First-principles data

| Formula | Symmetry | Method | Remark | Energy of mixing from LiMgP and LiMgAs in the F-43m structure [meV/atom] |
|---|---|---|---|---|
| Li2Mg2AsP | P-4m2 | PBEsol+D3(BJ) | doubtful: it includes the strain energy of another functional's geometry | 3.155 |